{"compound": "4H-SiC", "system": "Ta_{Si}, 4H polytype, charge -1, spin 1, on the quasi-cubic site of Si, about C3v symmetry, nucleus: Si with 4 C at 1.88 to 1.90 Å, 4.54 Å from the atom with the most spin, mean of 3 alike", "method": "HSE06", "net spin within the atom's Voronoi cell [electrons]": 0.002, "s-projected spin magnetization within the atom's PAW sphere [electrons]": 0.001}
{"compound": "o-HfO2", "space_group": "Pca2_1, orthorhombic", "system": "nearest-neighbor Zr_{Hf}–Si_{Hf} pair, charge +1, spin 1/2, about C1 symmetry, nucleus: Hf with 7 O at 2.05 to 2.32 Å, 3.54 Å from the atom with the most spin", "method": "HSE06", "remark": "the electron may be partly the host's own", "net spin within the atom's Voronoi cell [electrons]": -0.002, "d-orbital spin population in the atom's PAW sphere [electrons]": -0.002}
{"compound": "baddeleyite (ZrO2)", "system": "nearest-neighbor Y_{Zr}–Nb_{Zr} pair, charge -1, spin 1/2, about C1 symmetry, nucleus: Nb with 7 O at 2.01 to 2.28 Å, part of the defect and with the most spin", "method": "HSE06", "net spin within the atom's Voronoi cell [electrons]": 0.759, "s-projected spin magnetization within the atom's PAW sphere [electrons]": 0.005, "p-orbital spin population in the atom's PAW sphere [electrons]": 0.007, "d-orbital spin population in the atom's PAW sphere [electrons]": 0.742}
{"compound": "HfZrO4", "space_group": "Pc, monoclinic", "system": "nearest-neighbor Ta_{Hf}–F_{O} pair, polar orthorhombic phase, Hf and Zr in alternate (001) planes, charge -1, spin 1/2, on the O site with 2 Hf and 2 Zr at a mean 2.19 Å, about C1 symmetry, nucleus: Zr with 7 O at 2.04 to 2.31 Å, 3.17 Å from the atom with the most spin", "method": "DD-PBE0 on HSE06 geometries", "remark": "this charge is never the stable one", "net spin within the atom's Voronoi cell [electrons]": 0.099}